| compound | symmetry | system | method | remark | result | experiment |
|---|---|---|---|---|---|---|
| silicon(IV) oxide | I4/m, #87 | - | hybrid DFT (HSE06) | - | formation enthalpy -2.71 eV/atom | SiO2 (quartz, P3121): formation enthalpy = -209.9 kcal/mol, or -3.034 eV/atom (298 K) |
| Ni5 Pt1 | Cmmm, #65 | - | DFT (r2SCAN) | - | mass density 11.82 g cm⁻³; average nearest-neighbor distance 2.483 Å; unit-cell parameter a 3.586 Å; b-axis length 10.67 Å; c-axis lattice parameter 3.586 Å; ⟨d⟩ from the Pt site to its 12 NNs 2.552 Å | - |
| Ag2 Cu1 W1 | I4/mmm, #139 | - | DFT (r2SCAN) | - | mass density 12.55 g cm⁻³; average nearest-neighbor distance 2.781 Å; unit-cell parameter a 3.962 Å; c-axis lattice parameter 7.809 Å; ⟨d⟩ from the Ag site to its 12 NNs 2.788 Å | - |
| Al1 Ga2 Pd2 | P3̄m1, #164 | - | PET-OMat-S (machine-learned potential) | without LO-TO splitting | top zone-centre optical mode 282 cm⁻¹ | - |
| Ga1 In1 Se2 | P1̄, #2 | - | DFT (PBEsol) | - | Debye characteristic temperature from elastic data 150.1 K | - |
| Au1 Y2 Zn1 | Pm, #6 | - | MACE-MPA-0 (machine-learned potential) | doubtful | formation enthalpy -0.61 eV/atom | - |
| Al5 As1 Ga1 P5 | Cm, #8 | at p = 2 GPa | mBJ | - | computed VBM–CBM gap 2.23 eV | - |
| Sc2Si | P4/nmm | - | DFT (r2SCAN) | - | resistivity ρ at 300 K 58.8 μΩ-cm | - |
| Al5 As2 P3 | C2, #5 | - | GFN1-xTB (tight binding) | - | cell volume per atom 21.4 A^3/atom | - |
| Ag1 La1 Sr1 Y1 | P4mm, #99 | lattice fixed to that of CaLaYAg | optPBE-vdW | - | density of states within about 0.2 eV of the Fermi energy 1.181 states/eV per atom | - |
| Mg3 Pb1 Se6 Zn2 | Cm, #8 | - | DFT (PBEsol) | - | εs 17.4 | - |
| Ga1 I4 In2 Na1 | P2/m, #10 | - | DFT (PBEsol) | - | B0 18 GPa | - |